| compound | space group | system | functional | remark | density of states within about 0.2 eV of the Fermi energy [states/eV per atom] |
|---|---|---|---|---|---|
| BaPdInSn2 | I4mm | (100) surface, 7.3 Å film | LDA | doubtful | 0.530 |
| Pd4Au5 | - | (100) film, about 8 Å thick ({110} on the underlying cubic axes), with Ag for the outermost Au | HSE12s+SOC | - | 0.372 |